Computed values

Calculations on a niobium–oxygen defect pair (Nb_Zr–O_i) in monoclinic zirconium dioxide (charge 0, spin 1/2, about C1 symmetry, nucleus: Zr with 8 O at 2.05 to 2.38 Å, 2.19 Å from the atom with the most spin) with DD-PBE0 on HSE06 geometries (remark: this charge is never the stable one; the isotropic part is numerically unsure by about 3 MHz; the isotropic part lacks core polarization) yield an isotropic ⁹¹Zr hyperfine coupling a of 11.6 MHz.
Calculations on Mn on Hf's site in HfZrO4 (space group Pc) (polar orthorhombic phase, Hf and Zr in alternate (001) planes, charge 0, spin 3/2, about C1 symmetry, nucleus: Zr with 7 O at 2.03 to 2.31 Å, 3.38 Å from the atom with the most spin) with r²SCAN on HSE06 geometries (remark: hardly checked against measurements for such a metal; the isotropic part is numerically unsure by about 3 MHz; the isotropic part lacks core polarization; in a test radical the isotropic part was over 25% off the all-electron value) yield an isotropic ⁹¹Zr hyperfine coupling a of -2.80 MHz.
With DFT-HSE06, we obtain for Si on Y's site next to Zr on Y's site in cubic Y2O3 (space group Ia-3) (charge +1, spin 1/2, on the Y site with 6 O at a mean 2.28 Å and the Y site with 6 O at a mean 2.28 Å, about C1 symmetry, nucleus: Zr with 6 O at 2.05 to 2.76 Å, part of the defect and with the most spin) (remark: hardly checked against measurements for such a metal; this charge is never the stable one; much of the isotropic part may be the PAW potential's error; the isotropic part is numerically unsure by about 3 MHz; the orbital term is left out, and may be large; the isotropic part lacks core polarization) an isotropic ⁹¹Zr hyperfine coupling a of -135 MHz.
With r²SCAN on HSE06 geometries, we obtain for a zirconium–vacancy defect pair (Zr_Al–v_N) in wurtzite aluminum nitride (space group No. 186) (charge +1, spin 1/2, about Cs symmetry, nucleus: Zr with 4 N at 2.04 to 2.79 Å, part of the defect and with the most spin) (remark: hardly checked against measurements for such a metal; much of the isotropic part may be the PAW potential's error; the isotropic part is numerically unsure by about 3 MHz; the orbital term is left out, and may be large; the isotropic part lacks core polarization; in a test radical the isotropic part was over 25% off the all-electron value) an isotropic ⁹¹Zr hyperfine coupling a of -0.31 MHz.
With r²SCAN on HSE06 geometries, we obtain for a carbon–zirconium defect pair (C_O–Zr_Hf) in monoclinic hafnia (space group No. 14) (charge -1, spin 1/2, on the O site with 4 Hf at a mean 2.20 Å, about C1 symmetry, nucleus: Zr with 6 O at 2.06 to 2.30 Å and 1 C at 2.18 Å, part of the defect, 2.18 Å from the atom with the most spin) (remark: this charge is never the stable one; the isotropic part is numerically unsure by about 3 MHz; the isotropic part lacks core polarization; in a test radical the isotropic part was over 25% off the all-electron value) an isotropic ⁹¹Zr hyperfine coupling a of -39.1 MHz.
Calculations on a vacancy–hydrogen defect pair (v_O–H_i) in zircon-type ZrSiO4 (charge -2, spin 1/2, about C1 symmetry, nucleus: Zr with 1 H at 2.02 Å and 7 O at 2.11 to 2.33 Å, 3.15 Å from the atom with the most spin) with DD-PBE0 on HSE06 geometries (remark: hardly checked against measurements for such a metal; much of the isotropic part may be the PAW potential's error; the isotropic part is numerically unsure by about 3 MHz; the orbital term is left out, and may be large; the isotropic part lacks core polarization) yield an isotropic ⁹¹Zr hyperfine coupling a of -8.49 MHz.
With DD-PBE0 on HSE06 geometries, we obtain for gallium-site zirconium (Zr_Ga) in zinc blende gallium(III) phosphide (charge -1, spin 1, about Td symmetry, nucleus: Zr with 4 P at 2.51 to 2.52 Å, part of the defect and with the most spin) (remark: hardly checked against measurements for such a metal; a mean over unlike nuclei or directions; much of the isotropic part may be the PAW potential's error; the isotropic part is numerically unsure by about 3 MHz; the orbital term is left out, and may be large; the isotropic part lacks core polarization) an isotropic ⁹¹Zr hyperfine coupling a of 46.4 MHz.